DFT results

Al2Pt (Fm-3m, No. 225) (fluorite-type structure, under a constant hydrostatic pressure of 8 GPa, in tension along [100], other stresses relaxed, stress and strain counted from the hydrostatic state) was studied in r²SCAN (remark: past the first instability in r2SCAN), where its interatomic distance for the most elongated Al–Al neighbor pair under 10% tensile strain equals 3.190 Å, its interatomic distance for the most elongated Al–Al neighbor pair under 12.5% tensile strain equals 3.263 Å, its interatomic distance for the most elongated Al–Al neighbor pair under 15% tensile strain equals 3.335 Å, its interatomic distance for the most elongated Al–Al neighbor pair under 17.5% tensile strain equals 3.408 Å, its interatomic distance for the most elongated Al–Al neighbor pair under 20% tensile strain equals 3.480 Å and its interatomic distance for the most elongated Al–Al neighbor pair under 22.5% tensile strain equals 3.553 Å.
dissociation of adsorbed cyclo[CH2CH2CH2CH2CH] into adsorbed cyclo[CH2CH2CH2CHCH] and adsorbed H on the Al/Cu-terminated η2-CuAl(001) slab (axis convention b < c < a) was studied in optB88-vdW//rev-vdW-DF2 (remark: not checked against measurements), where its reaction energy with each species adsorbed separately equals 0.06 eV.
Within PBEsol ΔSCF on HSE06 geometries, a Hf atom (bonded to 6 O at 2.00 to 2.25 Å; 2.6 Å from the defect's centre; 0.1 Å into the amorphous HfO2 from the interface) at an O vacancy (charge +2; 2.0 Å into the amorphous HfO2 from the interface) in a stack of amorphous HfO2 on amorphous InGa3Zn2O8 (remark: atoms' shifts narrowly missed their lab check; one small model of the interface; the frozen core made Hf's shifts 21% too large in test molecules) is found to have a Hf 4f binding energy shift relative to the average inside the defect-free amorphous HfO2 of 0.44 eV, a ΔE_init(Hf 4f) relative to the mean binding energy inside defect-free a-HfO2 of 0.45 eV and a Hf 4f final-state shift, referenced to the mean peak position in the interior of the pristine amorphous HfO2 of -0.01 eV.
MgZnO2:Ga (space group Pmc2₁) with Ga substituting 12.5% of Mg, [Ga_Mg] = 2.6×10²¹ cm⁻³ (ordered alloy, periodic array of neutral dopants, at the undoped r2SCAN lattice, no spin-orbit coupling) was studied in LAK on r²SCAN geometries (remark: not checked against measurements), where its number of delocalised electrons contributed per dopant equals 1.
Within r²SCAN+rVV10, La,Si-codoped polar orthorhombic (Pca2_1) HfO2 with La on 12.5% and Si on 6.25% of the cation sites and compensating vacancies on 3.12% of the O sites (stress-free, one quasi-random Hf26La4Si2O62 cell) is found to have a La effective coordination number of 6.8, an average bond length of La of 2.413 Å, a Hf effective coordination number of 6.3, an average bond length of Hf of 2.118 Å, a Si effective coordination number of 4.4 and an average bond length of Si of 1.703 Å.
Within TASK, a C vacancy near the interface of SiO2 on 4H-SiC(1-100) (2.0 Å into the 4H-SiC from interface 1, at a site bonded to 4 Si) (remark: one site in one model; the defect moves or rebonds away from this site; includes a wider rearrangement of the stack; the same calculation in HSE06 missed its lab check) is found to have a position of the +2/+1 charge transition level relative to the valence-band maximum of 4H-SiC of 1.28 eV.
Within HSE06, a regular O atom near the interface of amorphous SiO2 on rutile SnO2(101) (1.9 Å into the amorphous SiO2 from interface 1, total charge +1, reaction: O-H → H on another O, sought towards the channel's middle) (remark: one path at one site in one model; not checked against measurements) is found to have an energy difference between final and initial states, E_f − Ei of 0.75 eV.
The ligand transfer O* + SO2Cl2 → O-SO2Cl* + Cl*, which hands Cl to a top Sc atom (originally bonded to 5 O) on bare bixbyite Sc2O3(111) (1.67 nm² cell) was studied in transition-state theory on ωB97M-V//r²SCAN+rVV10 (remark: not checked against measurements; the ligand ends on another atom), where its log10 of the reaction rate per free site (s⁻¹) from the gas at 1 Torr and 150 °C equals 1.7, its log10 of the reaction rate per free site (s⁻¹) from the gas at 1 Torr and 250 °C equals 1.4, its log10 of the reaction rate per free site (s⁻¹) from the gas at 1 Torr and 350 °C equals 1.2, its log10 of the unimolecular rate constant in s⁻¹ at 150 °C, adsorbed state to transition state equals 2.2, its log10 of the unimolecular rate constant in s⁻¹ at 250 °C, adsorbed state to transition state equals 4.1 and its log10 of the unimolecular rate constant in s⁻¹ at 350 °C, adsorbed state to transition state equals 5.4.